First-principles data

r²SCAN run on Au8InGe2 in C2/m finished: 450 nm reflectance = 69 %, 550 nm reflectance = 71 %, 633 nm reflectance = 72 %, 650 nm reflectance = 73 %
r²SCAN run on Sr2Au4InGa3 in P-4m2 finished: Re(ε) at 633 nm = -13, ε2 at 633 nm = 21
HSE run on CaY2PuN4 in P2/m finished: calculated E_gap = 0.57 eV
r2SCAN+rVV10 run on cubic MgSc5Se8 in F-43m finished: 450 nm reflectance = 32 %, 550 nm reflectance = 24 %, 633 nm reflectance = 21 %, 650 nm reflectance = 20 %